Task: estimate the DFT-HSE06 result for Ni2SnSb (001) (Pmmn) (13.5 Å thick film) (remark: doubtful: it includes the strain energy of another functional's geometry).
Answer: γ_surf 1.2 J m⁻²

Q: What does DFT-PBEsol give for tin-site bismuth (Bi_Sn) in CrSnO2 (P6_3/mmc) (1 in every 8 substituted)?
A: The density of electronic states g(E) within roughly 0.4 eV on either side of the Fermi level is 0.195 states/eV per atom, the spin polarization ratio near the Fermi energy is 41.59 %, the cell spin magnetic moment is 23.57 μ_B and the largest atomic spin magnetic moment is 2.562 μ_B.

Q: What does DFT-r2SCAN give for TiCuAl (11-20) (P-6m2) (6.3 Å thick film)?
A: The average nearest-neighbor distance is 2.526 angstrom, the z_max − z_min of the slab's atomic positions is 4.436 angstrom and the minimum interatomic distance is 2.371 angstrom.

Q: What does DFT (LDA) give for neutral antisite bismuth on the indium sublattice (Bi_In) (site 3 of 3) in BiIn3Sb2Te9 (P1) (30-site supercell, all Δμ = 0 relative to the elemental phases) (remark: doubtful: it includes the strain energy of another functional's geometry)?
A: The formation enthalpy is 0.1 eV.